First-principles data

3C-silicon carbide (No. 216), W replacing C (WC), q = +2, W relaxed off-site, no electron–phonon scattering | HSE06 (partly with r2SCAN force constants) + T-matrix and Boltzmann transport (remark: the same calculation in r2SCAN missed its lab check on dopants that give free carriers; the defect's scattering is probably a little low; may not be converged in the phonon mesh; from a small supercell, whose images affect the defect strongly) | κ_L at 300 K with 1 × 10¹⁷ defects/cm³ 533 W m-1 K-1 | phononic thermal conductivity at 300 K with 1 × 10¹⁸ defects per cubic centimeter 489 W m-1 K-1 | phononic thermal conductivity at 300 K with 1 × 10¹⁹ defects per cubic centimetre 342 W m-1 K-1 | lattice heat conductivity for 1 × 10²⁰ defects per cubic centimetre at 300 K 132 W m-1 K-1